Computed values

formula; case; functional; remark; ¹¹⁵In nuclear quadrupole coupling constant (C_Q) [MHz]
amorphous In-Ga oxide (In:Ga = 2:1); In atom (bonded to 6 O at 2.12 to 2.40 Å), defect-free, quenched sample 8; HSE06 on r²SCAN geometries; "such values missed their lab check, which had only other elements; a learned potential made the glass"; 147